compound  symmetry  case  theory  result
trigonal HfTi$_{15}$Zn$_8$N$_8$  P3m1  -  r2SCAN+SOC  mean density of states in a window of roughly ±0.4 eV centred on E$_F$ 0.483 states/eV per atom
trigonal LiZrMn$_2$Se$_6$  P$\bar{3}$m1  neutral point defect Zr$_\text{Se}$ (next to 3 Li and 3 Mn), 30-atom cell  HSE06  mean density of states in a window of roughly ±0.4 eV centred on E$_F$ 0.216 states/eV per atom; degree of spin polarisation around E$_F$ 71.26 %; M$_{tot}$ per cell 23 μ_B; largest atomic spin magnetic moment 4.097 μ_B
tetragonal WMoGeSi$_3$  P4/mmm  neutral point defect v$_\text{Si}$ (next to 1 Ge, 4 Mo, 4 Si and 1 W), 48-atom cell  r²SCAN  mean density of states in a window of roughly ±0.4 eV centred on E$_F$ 0.247 states/eV per atom
orthorhombic Sr$_3$CoRh$_2$Ir$_3$Ge$_6$  F222  -  optB88-vdW  mean density of states in a window of roughly ±0.4 eV centred on E$_F$ 0.370 states/eV per atom
orthorhombic Lu$_2$AuCu  Pmc2$_1$  -  PBEsol  mean density of states in a window of roughly ±0.4 eV centred on E$_F$ 0.699 states/eV per atom; arithmetic mean of the Voigt and Reuss shear moduli 29.32 GPa; E$_{Hill}$ 79.56 GPa; VRH Poisson's ratio 0.357; polycrystalline longitudinal elastic wave velocity v$_l$ 3.275 km s⁻¹; v$_t$ (polycrystal) 1.546 km s⁻¹
Ta2Pd9Au  P4/mmm  neutral Ta vacancy, 24-atom cell  PBEsol  mean density of states in a window of roughly ±0.4 eV centred on E$_F$ 0.746 states/eV per atom
tetragonal LuCuAs$_2$  P4/nmm  point defect Co$_\text{Cu}$, 1 in 8  r2SCAN+rVV10  mean density of states in a window of roughly ±0.4 eV centred on E$_F$ 0.249 states/eV per atom; degree of spin polarisation around E$_F$ -12.81 %; M$_{tot}$ per cell 2.284 μ_B; largest atomic spin magnetic moment 1.874 μ_B
tetragonal Mg$_2$Y$_3$Ag  P4/mmm  neutral point defect Mg$_\text{Y}$ (14-fold site), 24-atom cell  HSE12s  mean density of states in a window of roughly ±0.4 eV centred on E$_F$ 0.709 states/eV per atom
cubic TiIrAl$_3$  Pm$\bar{3}$m  neutral point defect v$_\text{Ir}$, 30-atom cell  LDA  mean density of states in a window of roughly ±0.4 eV centred on E$_F$ 0.881 states/eV per atom; M$_{tot}$ per cell 0.001 μ_B; largest atomic spin magnetic moment 0.001 μ_B
monoclinic Cu$_8$In$_3$Sn  Cm  neutral point defect v$_\text{Cu}$ (site 4 of 4), 36-atom cell  r²SCAN  mean density of states in a window of roughly ±0.4 eV centred on E$_F$ 0.236 states/eV per atom
trigonal Zr$_3$Co$_8$In  P3m1  point defect Fe$_\text{Co}$ (site 2 of 4), 1 in 24  PBEsol  mean density of states in a window of roughly ±0.4 eV centred on E$_F$ 1.276 states/eV per atom; degree of spin polarisation around E$_F$ -21.99 %; M$_{tot}$ per cell 13.2 μ_B; largest atomic spin magnetic moment 1.673 μ_B
triclinic Ga$_8$N$_3$P$_3$Sb$_2$  P1  -  r2SCAN+SOC  mean density of states in a window of roughly ±0.4 eV centred on E$_F$ 0.088 states/eV per atom
orthorhombic CoCu$_6$Al  Pmmm  point defect Ni$_\text{Co}$, 1 in 4  r²SCAN  mean density of states in a window of roughly ±0.4 eV centred on E$_F$ 0.358 states/eV per atom; degree of spin polarisation around E$_F$ -3.24 %; M$_{tot}$ per cell 1.921 μ_B; largest atomic spin magnetic moment 1.885 μ_B
triclinic Sn$_3$Ge$_4$  P$\bar{1}$  neutral point defect v$_\text{Sn}$ (site 3 of 3), 28-atom cell  r²SCAN  mean density of states in a window of roughly ±0.4 eV centred on E$_F$ 0.228 states/eV per atom
monoclinic TiAu$_4$  C2/m  point defect Co$_\text{Ti}$, 1 in 6  LDA  mean density of states in a window of roughly ±0.4 eV centred on E$_F$ 0.611 states/eV per atom; degree of spin polarisation around E$_F$ -19.67 %; M$_{tot}$ per cell 2.496 μ_B; largest atomic spin magnetic moment 1.862 μ_B
tetragonal BaCo$_2$Ge$_2$  I4/mmm  point defect Zn$_\text{Co}$, 10% Zn  LDA  mean density of states in a window of roughly ±0.4 eV centred on E$_F$ 0.695 states/eV per atom
orthorhombic Ti$_2$RuPt$_5$  Pbam  neutral point defect Ru$_\text{Pt}$ (site 3 of 3), 32-atom cell  r²SCAN  mean density of states in a window of roughly ±0.4 eV centred on E$_F$ 0.519 states/eV per atom
IrIn6  P4/mmm  Cd substituting for In (site 1 of 3), 1 in 24  r2SCAN+SOC  mean density of states in a window of roughly ±0.4 eV centred on E$_F$ 0.415 states/eV per atom
TaRhSi  Pnma  -  r2SCAN+D3(BJ)  mean density of states in a window of roughly ±0.4 eV centred on E$_F$ 0.291 states/eV per atom
trigonal Ti$_5$V$_7$  P$\bar{3}$m1  -  PBEsol  mean density of states in a window of roughly ±0.4 eV centred on E$_F$ 1.843 states/eV per atom
rhombohedral InCrO$_2$  R$\bar{3}$m  point defect Mg$_\text{In}$, 1 in 7  PBEsol  mean density of states in a window of roughly ±0.4 eV centred on E$_F$ 0.376 states/eV per atom; degree of spin polarisation around E$_F$ 82.53 %; M$_{tot}$ per cell 19.95 μ_B; largest atomic spin magnetic moment 2.440 μ_B
La5Pd2Au  I4/mcm  -  HSE06  mean density of states in a window of roughly ±0.4 eV centred on E$_F$ 0.895 states/eV per atom
Mg2YCu2Ge2  R-3m  Sn substituting for Ge, 1 in 8  LDA  mean density of states in a window of roughly ±0.4 eV centred on E$_F$ 0.235 states/eV per atom
D022 NbPd3  I4/mmm  -  r2SCAN-L  mean density of states in a window of roughly ±0.4 eV centred on E$_F$ 0.522 states/eV per atom